Task: estimate the transition-state theory on r²SCAN+rVV10 result for AsH3 adsorbed on clean p(2×2)-reconstructed Si(100) surface with asymmetric dimers (1.18 nm² supercell, gas pressure 10 Pa).
Answer: log10(θ) at adsorption-desorption equilibrium for the intact molecule, 250 °C, reactions ignored -2.6